Simulation summary

## amorphous form of InGaZnO4, O atom (bonded to 2 In and 1 Ga; 3.24 Å from the defect) at an O vacancy (charge +2; the missing O was bonded to 2 In and 1 Ga; nearest metals In at 2.3 Å, Ga at 2.9 Å, In at 3.0 Å, Ga at 3.7 Å and Ga at 3.8 Å)
r²SCAN results
remark: such values missed their lab check; a learned potential made the glass
¹⁷O NMR quadrupolar coupling parameter C_Q: 4.38 MHz
EFG asymmetry parameter η: 0.11

## gaseous RuH2F2⁺, rearranged, cation of: difluorodihydridoruthenium
ωB97M-V//ωB97X-D3(BJ) results
ground state multiplicity M: 4

## CCN* → C2* + N* step on a Mo3Si(110) slab
non-spin-polarized r2SCAN+rVV10//rev-vdW-DF2 in VASP results
remark: the same calculation in rev-vdW-DF2 missed its lab check; these minima needn't be the lowest
ΔE‡_fwd relative to the local minimum adjoining the TS on the reactant side: 0.862 eV
reverse activation barrier from the local minimum immediately after the transition state: 1.306 eV

## amorphous SiO2 with 4.1×10¹⁴ OH/cm², reaction O-H* + Ru(dmpd)2 → O-Ru(dmpd)* + Hdmpd (Ru(dmpd)2 = bis(2,4-dimethylpentadienyl)ruthenium) at a full inhibitor layer of bis(dimethylamino)dimethylsilane (bound by SiMe2(NMe2)2 + H* → SiC4H12N* + C2H7N; 2.1 per nm²), less one molecule per cell,, 1.45 nm² surface unit cell, gas-phase pressure of 10 Pa
transition-state theory on optB88-vdW//r2SCAN+rVV10 results
remark: not checked against measurements; one patch of a glass that a learned potential made; the reference layer relaxed to a lower form; the slab has a lower form; with estimated vibrations
log10 of the net turnover frequency in s⁻¹ at 150 °C, neglecting competing reactions: -3.9
log10 of the net turnover frequency in s⁻¹ at 250 °C, neglecting competing reactions: -3.3
log10 of the net turnover frequency in s⁻¹ at 350 °C, neglecting competing reactions: -3.0

## the gas-phase reaction WOBr4 + H2 → W(O)HBr3 + HBr
transition-state theory on CCSD(T)//PBE0-D3(BJ) results
remark: not checked against measurements
log10 k_eff (s⁻¹) per molecule at 100 Pa co-reactant pressure and 200 °C: -8.1
log10 k_eff (s⁻¹) per molecule at 100 Pa co-reactant pressure and 300 °C: -6.0
log10 k_eff (s⁻¹) per molecule at 100 Pa co-reactant pressure and 400 °C: -4.5

## δ-Ni2Si(100) slab in which one Si atom 3.1 Å below the Ni-terminated surface is replaced by Cu, cell edges b₀ < a₀ < c₀
BEEF-vdW on rescaled rev-vdW-DF2 geometries results
remark: the same calculation in rev-vdW-DF2 missed its lab check on pure metals
E_seg (vs. equivalent site 3.5 Å deep, negative when this site is preferred): 0.16 eV

## near-interface Si dangling bond with three Si back-bonds at Si2N2O/Si(001), 1.0 Å into the Si from interface 2, total charge 0, reaction: Si-H + HF → Si-F + H2
HISS results
remark: one path at one site in one model; the bonds that change differ from those named; not checked against measurements
relative energy of the initial configuration (zero: neutral passivated defect alone + gaseous HF): 0.64 eV
energy of the activated complex (ref. charge-neutral passivated site alone and free HF): 2.36 eV
final-state energy E_FS measured from the neutral passivated site and gas-phase HF at infinite separation: 0.10 eV
reaction energy for infinitely separated reactants and products: -0.67 eV

## vacuum-separated Hf0.5Zr0.5O2 (001) slab containing 6 cation planes and constructed from the non-centrosymmetric orthorhombic structure (space group Pca2_1), polar axis c, Hf and Zr in alternate planes, at +1.5% biaxial strain, bare, faces named by its polarization as cut
HSE06 on r2SCAN+rVV10 geometries results
remark: not checked against measurements; the film left that phase as it relaxed, and what it became depends on the search; the k-mesh can miss a band edge
ionization energy I at the face with positive polarization charge: 8.31 eV
ionisation energy at the polarisation's negative face: 8.31 eV
P+ surface electron affinity: 3.21 eV
E_vac − E_CBM at the negative polar face: 3.21 eV
calculated energy band gap (counting any surface states): 5.10 eV

## rutile TiO2 with 1 Y for Ti and 1 F for O in 16 formula units, lowest arrangement found, stress-free, space group Cm, the ideal rutile cell's axes a ≤ b, single domain at 0 K and fixed strain
GGA-PBEsol results
remark: the same calculation in r2SCAN+rVV10 missed its lab check; the rutile cell can't hold a distortion that may lower it; functionals disagree on how polar it is; the cell is polar, so this may be a frozen ferroelectric's response; undoped rutile TiO2 comes out much too soft
large-signal permittivity along b over ±1 MV/cm: 287
induced polarization along b at 1 MV/cm (stiffer sense): 23.37 μC cm⁻²
energy-storage density W at E = 1 MV/cm (E ∥ b, stiffer polarity): 7.03 J/cm³
electric-field-induced polarisation under 1 MV/cm in the more polarisable sense of the b axis: 27.36 μC cm⁻²
stored energy density at 1 MV/cm along the b axis for the softer field polarity: 8.10 J/cm³

## MoP (space group P-6m2)
GGA-PBEsol results
a: 3.207 Å
unit-cell edge length c: 3.173 Å
measured: a = 3.23 Å (hP2)

## Al3Li (space group Pm-3m), Al_Li-V_Li pair
GGA-PBEsol results
remark: the same calculation in r2SCAN missed its lab check on diffusion in compounds
migration energy barrier: 1.15 eV
activation energy for diffusion (formation + migration), stoichiometric crystal at 300 °C: 2.05 eV
migration barrier relative to the lowest metastable state along the path: 0.76 eV

## isolated neutral Fe–Cd atom pair, lowest-energy electronic solution found, head-on encounter, energy as E_CM
scalar-relativistic PBE0 results
remark: not checked against measurements
turning-point distance for a collision energy of 1 eV: 2.153 Å
turning-point distance for a collision energy of 3 eV: 1.927 Å
turning-point distance for a collision energy of 10 eV: 1.653 Å
turning-point distance for a collision energy of 30 eV: 1.385 Å
turning-point distance for a collision energy of 100 eV: 1.084 Å
turning-point distance for a collision energy of 300 eV: 0.832 Å

## alpha-Al2O3 (space group R-3c), Cr on Al's site, net spin 4 μB at charge -1 and 5 μB at charge -2
HSE06 + one-dimensional multiphonon theory results
remark: other routes probably dominate; such values missed their lab check badly, and real capture can be far faster
direct multiphonon-emission cross section for conduction-band electron capture at 300 K, q = -1: 3.7e-24 cm²
direct multiphonon-emission cross section for conduction-band electron capture at 450 K, q = -1: 1.4e-22 cm²
electron capture coefficient C_n at 300 K by direct multiphonon capture, initial charge state -1: 7e-17 cm³/s
activation energy of the electron capture cross-section near 300 K, charge state -1: 0.26 eV

## bare W(110), reaction HfCl4 → HfCl3* + Cl* at a full inhibitor layer of trimethylamine (bound by NMe3 → C3H8N* + ½ H2; 3.4 per nm²), 1.48 nm² cell
r2SCAN+rVV10 results
remark: the inhibitors move aside, over an unknown barrier
reacting Hf···Cl separation at the transition state: 3.07 Å
reacting Hf···W separation at the transition state: 3.22 Å
reacting Cl···W separation at the transition state: 2.47 Å

## a free-standing (001) film of 6 cation layers cut from polar orthorhombic (Pca21) ZrO2, polar axis c, 1×2 cell, with 2 × (OH⁻ added on the positive face and H⁺ added on the negative face), doped with 1 Si for Zr per 53 Å² cell, dopants in the outermost cation layer at the polarization's negative face
LDA on r2SCAN+rVV10 geometries results
remark: the same calculation in r2SCAN+rVV10 missed its lab check
silicon segregation energy ΔE_seg (zero at the film center, negative = more stable): -2.060 eV per Si

## anatase TiO2 (space group I41/amd), Cu on Ti's site, charge +2, spin 5/2, about Cs symmetry, nucleus: O with 3 Ti at 1.91 to 2.03 Å, 3.88 Å from the atom with the most spin, mean of 2 alike
HSE results
remark: a lower, rearranged state exists
¹⁷O isotropic hyperfine coupling constant: -2.33 MHz
¹⁷O anisotropic hfi parameter (A∥ − a)/2: -1.62 MHz
¹⁷O C_Q: 1.48 MHz
EFG asymmetry parameter η: 0.54
Voronoi spin population of the atom: 0.050 electrons
atomic s spin population ρ_s (PAW sphere): 0.002 electrons

## c-Si, interstitial H atom (H_i), defect charge -1, concentration 1e20 cm⁻³, carrier-phonon scattering not included
r2SCAN + T-matrix and Boltzmann transport results
remark: this method missed its lab check on dopants that give free carriers
κ_ph at 300 K for a 20 nm phonon-boundary scattering length: 15.2 W/mK
κ_ph at 300 K for a 100 nm phonon-boundary scattering length: 33.5 W/mK
κ_ph at 300 K for a 1000 nm phonon-boundary scattering length: 63.9 W/mK

## HfO2 (space group P21/c), monoclinic baddeleyite phase, a < b < c, β = 100°, strained along the (001) normal, all other strain components zero
r²SCAN results
ρv² of the slowest elastic wave at 6.8% elongation: 10.5 GPa

## surface step Ta(CH3)3Cl2* + AlH2* → Ta(CH3)3Cl* + AlH2Cl* on the aluminum-terminated (110) face of Al3Ta
harmonic transition-state theory on optB88-vdW//rev-vdW-DF2 results
remark: the same calculation in rev-vdW-DF2 missed its lab check on barriers; the path may rise further; only an estimate, as no saddle converged
log10 k_b (s⁻¹ per site, unit coverages) at 300 °C: -5.8

## gaseous WS2⁻, quartet, anion of: tungsten disulfide
B2GP-PLYP-D3(BJ)//ωB97X-D3(BJ) results
remark: the doublet is spin-contaminated, so the true gap may differ much
electronic energy difference E(doublet) − E(quartet): 0.24 eV

## TiN(111) with a complete O monolayer at the would-be N positions and 1/3 ML of H bound to O, F atom (bonded to Ti of the surface; one of 2 alike) of reacted XeF2 (split into Xe (with no bond to the surface) and 2 × F (on Ti)), coverage = 1.08/nm2
PBEsol ΔSCF on r2SCAN+rVV10 geometries results
remark: not checked against measurements; an idealized termination; other products may be lower
F 1s binding energy shift relative to F bonded to Xe in gas-phase XeF2 (work function of the adsorbate-free surface added): -3.20 eV

## dissociation of adsorbed SiBr3N(CH3)2 into adsorbed N(CH3)2 and SiBr3 on Si-terminated hexagonal MoSi2(10-11)
rev-vdW-DF2 results
remark: a lower path, on which other bonds change too, may exist
N–Si distance in the transition state, breaking bond: 2.69 Å
abs(ν_imag) at the TS, rigid slab: 57 1/cm
net QTAIM charge on the adsorbate in the transition state: -0.82 e
ZPE difference between transition state and initial state: -0.05 eV

## amorphous In-Ga-Zn-O (In:Ga:Zn = 5:1:3), O atom (neighbours Ga at 1.89 Å (which has 4 O), Zn at 2.02 Å (4 O), In at 2.24 Å (6 O), In at 2.42 Å (5 O); 2.7 Å from the defect) at an O vacancy (charge 0; the missing O was bonded to 4 In; nearest metals In at 1.7 Å, In at 1.9 Å, In at 2.1 Å, In at 2.6 Å and Zn at 3.2 Å)
r2SCAN with a full core hole results
remark: such values missed their lab check; a learned potential made the glass; it may ionize in a larger cell
O K-edge onset energy relative to that of the same atom in the defect-free cell: 0.01 eV
O K-edge NEXAFS centroid shift referenced to the same atom without the defect: -0.39 eV

## CdI2-type HfS2, Ge atom occupying a S lattice site (Ge_S)
DD-RSH-CAM results
acceptor ionization energy (1-/0): 1.53 eV
(1-/0) charge transition level below the CBM: 0.51 eV

## single-layer GeSe with the SnS-type structure, at -2% biaxial strain, uniform polarization reversal at fixed lattice, s is the path length over all atoms
r2SCAN+rVV10 results
remark: not checked against measurements
ferroelectric displacement of the metal ions along armchair at s = 0.14 Å: 0.47 Å
ferroelectric displacement of the metal ions along armchair at s = 0.36 Å: 0.31 Å
ferroelectric displacement of the metal ions along armchair at s = 0.55 Å: 0.17 Å
ferroelectric displacement of the metal ions along armchair at s = 0.76 Å: 0.04 Å
ferroelectric displacement of the metal ions along armchair at s = 0.98 Å: 0.00 Å

## N on O's site in amorphous In-Ga-Zn oxide (In:Ga:Zn = 2:3:1), at an O site originally bonded to Ga at 1.88 Å, Ga at 2.02 Å, Zn at 2.12 Å, In at 2.22 Å, Fermi level at the conduction band minimum, against ½N2 and ½O2
DD-PBE0 results
remark: a learned potential made the glass; not checked against measurements, and a related check on crystals missed; a single hole may be bound too weakly; one site in one model
energy required to form the defect in charge state 0: 4.83 eV

## gaseous WH2F, name: fluorodihydridotungsten
ωB97M-V//ωB97X-D3(BJ) results
W(5d) character of the attached electron's orbital at the anion's equilibrium geometry: 74 %
H(1s) character of the attached electron's orbital at the anion's equilibrium geometry: 9 %
W(6s) character of the attached electron's orbital at the anion's equilibrium geometry: 9 %
portion of the geometry-optimised anion's extra-electron orbital falling outside the shells occupied in the free atoms: 5 %
r.m.s. radius of the attached electron's orbital in the geometry-optimised anion: 1.6 Å

## breaking of the Si–C bond in Si(OH)3-CH2SiH3 (model cluster for SiC or SiCO) by aqueous HF, with 3 extra water molecules treated explicitly, 1 mol L⁻¹ etchant, via a dissociative pathway
ωB97M-V/C-PCM//B3LYP-D4 results
remark: this method missed its lab check; no saddle was found, so a constrained structure stands in for it
Gibbs free energy of the third transition state (Si–F bond formation with 3 H transfers) relative to the separated reactants at 25 °C: 144.7 kJ/mol

## gas-phase ion-pair formation e⁻ + GaMe(AsH3) → Ga(AsH3)⁺ + CH3⁻ + e⁻
PBE0-D3(BJ)//ωB97X-D3(BJ) results
remark: not checked against measurements
0 K thermochemical limit for the reaction: 8.01 eV

## interstitial H in amorphous Ga-Zn oxide (Ga:Zn = 2:1), 168-atom sample no. 7
r2SCAN + transition-state theory results
remark: a learned potential made the glass; not checked against measurements
proton-to-deuteron diffusion coefficient ratio at 100 °C: 5.3
proton-to-deuteron diffusion coefficient ratio at 200 °C: 3.0
proton-to-deuteron diffusion coefficient ratio at 300 °C: 2.3
proton-to-deuteron diffusion coefficient ratio at 400 °C: 1.9

## reaction Ni(acac)2(g) + 2 Al(CH3)3(g) → Ni(s) + 2 Al(acac)(CH3)2(g) + C2H2(g) + 2 H2(g), acac: acetylacetonate
ωB97M-V with measured sublimation enthalpies results
remark: this method missed its lab check
enthalpy of reaction at 298 K: -1.96 eV

## a regular Al-O bond near the interface of amorphous Al2O3 on amorphous InGaZnO4, 0.3 Å into the amorphous InGaZnO4 from interface 1, total charge 0, reaction: among the atoms of Al-O + HF, a step that breaks In-O, In-O, In-O, In-O, In-O, O-Al and O-H and forms In-F, In-O, In-O, In-O, In-O, O-Al and O-H
r2SCAN+rVV10 results
remark: one path at one site in one model; a more direct path may be much lower; may include a change elsewhere in the stack; not checked against measurements
E_TS − E_IS: 1.79 eV
reverse activation energy: 1.56 eV